We ran HSE06 ΔSCF on r²SCAN geometries on an O atom (neighbours Zn at 1.94 Å (which has 4 O), Zn at 1.97 Å (4 O), Zn at 2.04 Å (4 O), In at 2.08 Å (5 O); 2.96 Å from the defect) at an O vacancy holding one H (charge +1; as H on metal; the missing O was bonded to 3 In; nearest metals In at 2.1 Å, In at 2.1 Å, In at 2.2 Å, Zn at 2.9 Å and Ga at 3.4 Å) in InGaZnO4 quenched into the amorphous state at 3 K ps⁻¹ (remark: not checked against measurements; a learned potential made the glass; without the cell's charged background, about 0.2 eV higher per unit of positive charge) and found that its XPS chemical shift ΔEb of the O 1s level relative to its mean in the defect-free film is -0.09 eV.